DFT results

formula  system  functional  remark  result
cyclo[C(CHCH3)CHCHCHCH]* + * → cyclo[C(CHCH2)CHCHCHCH]* + H* over Ni(111)  -  harmonic transition-state theory on optB88-vdW//rev-vdW-DF2  the same calculation in rev-vdW-DF2 missed its lab check on barriers  log10 kf(200 °C) in s⁻¹ 7.0; log10 kf(300 °C) in s⁻¹ 8.1; log10 kf(400 °C) in s⁻¹ 8.8; log10 of the backward rate constant in site⁻¹ s⁻¹ at 300 °C and unit coverages 6.6; log10 of the fraction of gas-phase collisions with the surface that lead to reaction at 300 °C 0.0
H-occupied O vacancy in amorphous Ga-Zn oxide with Ga:Zn = 5:1  charge +1, H coordinated to Ga at 1.55 Å, nearest-neighbour O of H at 2.47 Å  r2SCAN meta-GGA  a learned potential made the glass; this method's wavenumbers just missed their lab check  highest harmonic wavenumber of H 1932 cm⁻¹; H Bader charge -0.36 e
vacancy-compensated Sr-doped HfO2 in the antipolar Pbca structure, 3.12% Sr on cation sites, 1.56% V_O on O sites  epitaxial constraint: polar phase (111), biaxial strain -1%, orientation of lowest energy for this phase, 1 SQS, Hf31SrO63  HSE06 on r2SCAN+rVV10 geometries  not checked against measurements  theoretical band gap (counting any defect levels) 5.78 eV
2H-WSe2  Cl_{Se} defect, 2H polytype, at the measured lattice, charge +1, atom: W with 1 Cl at 2.47 Å and 5 Se at 2.51 to 2.53 Å, 2.5 Å from the defect  r2SCAN ΔSCF  such values missed their lab check, which had only other elements  ΔEB(W 4f) relative to the perfect crystal 0.64 eV; initial-state contribution to the W 4f core-level shift relative to the perfect crystal 0.66 eV; final-state contribution to the W 4f core-level shift relative to the perfect crystal -0.02 eV
interstitial O in amorphous In-Zn oxide (In:Zn = 2:1)  at a site where it rests at charge 0 as a peroxide ion, with O bonded to Zn at 2.03 Å, In at 2.18 Å, Zn at 2.44 Å, and O bonded to Zn at 2.09 Å, In at 2.28 Å, In at 2.56 Å, Fermi level at the conduction band minimum, against ½O2  HISS  a learned potential made the glass; not checked against measurements, and a related check on crystals missed; one site in one model  E^f (q = 0) 0.58 eV; E^f (q = -2) -0.83 eV
amorphous Si3N4 with 4.3 NH2 and 4.3 NH per 100 Å² of surface  reaction Hthd → thd* + H* (by O-H scission, opening one of the surface's Si-N bonds; Hthd = 2,2,6,6-tetramethyl-3,5-heptanedione (enol)), 2.33 nm² surface unit cell  ωB97M-V//r2SCAN+rVV10  not checked against measurements; its edge-sharing tetrahedra may be unusually reactive; one patch of a glass that a learned potential made; the slab has a lower form  ΔEr for forming the adsorbed products from the non-interacting reactants -0.73 eV
gaseous IrCl(CO)⁺  doublet, cation of: carbonylchloroiridium  ωB97X-D3(BJ)  -  Ir–Cl separation 2.125 Å; Ir–C separation 1.839 Å; angle subtended at Ir by C and Cl 95 degrees
breaking of the Si-O bond in a cluster model of SiO2, Si(OH)2F-OSiH3, on reaction with HF in the aqueous phase  no further explicit waters, etchant at 1 mol/L, associative path  DLPNO-CCSD(T)/CBS//B3LYP-D4 plus ωB97M-V/SMD solvation  this method missed its lab check  activation free energy at 25 °C (largest rise from the reactants or any earlier minimum) 104.2 kJ/mol; log10 of the Eyring rate constant per bond (s⁻¹) at 25 °C and 1 M etchant -5.5